We ran PBEsol on NiAs-type FeTe(11-20) surface (4.0 Å thick layer) and found that its magnetization M is 0.73 μ_B/atom.

When Si2N2O(010) surface (Cmc21, #36) (11.1 Å thick layer) is calculated with PBEsol, the calculated band gap is 3.08 eV.

We ran PBE+D3(BJ) on the neutral Vac_Mo defect (site 1 of 2) in Mo2Ta2S7Se (P3m1, #156) (36-atom simulation cell) and found that its DOS within ~0.4 eV of EF is 0.395 states/eV per atom.

When the Sc_Hf defect in Li2HfWO6 (R3, #146) (1-in-4 replacement) is calculated with PW91 (remark: doubtful), the net spin magnetic moment per cell is 1 μB.

We ran PBEsol on MoReNi4(100) surface (C2/m, #12) (11.5 Å thick layer) (remark: doubtful: it includes the strain energy of another functional's geometry) and found that its surface energy γ is 3.24 J m-2.

We ran PET-MAD-S 1.6 (machine-learned potential) on the (110) surface of zinc-blende AlAs (F-43m) (8.1 Å film) and found that its surface energy γ is 0.83 J m-2.

We ran r²SCAN on D019 Mg3Al and found that its DOS within ~0.4 eV of EF is 0.414 states/eV per atom.

We ran LDA on the neutral Vac_Co defect (next to 6 Co, 2 Ge and 5 Si) in Co4GeSi3 (R3, #146) (32-atom host supercell, chemical potentials taken from the elemental phases) and found that its E_f is 1.40 eV.